DFT results

- Ti₅Ga₂Ge (I4/mcm, no. 140): r²SCAN electron occupation of the 3d subshell per titanium atom 2.9, mean energy of the filled titanium 3d states measured from the Fermi level -1.48 eV, electron occupation of the 4s subshell per gallium atom 1.2, mean energy of the filled gallium 4s states measured from the Fermi level -6.83 eV, electron occupation of the 4p subshell per gallium atom 2.6, mean energy of the filled gallium 4p states measured from the Fermi level -2.56 eV
- Y₂Pd₂Al (C2/c, no. 15): r²SCAN electron occupation of the 4d subshell per yttrium atom 1.9, mean energy of the filled yttrium 4d states measured from the Fermi level -2.28 eV, electron occupation of the 4d subshell per palladium atom 9.3, mean energy of the filled palladium 4d states measured from the Fermi level -3.69 eV, electron occupation of the 3p subshell per aluminum atom 2.4, mean energy of the filled aluminum 3p states measured from the Fermi level -2.44 eV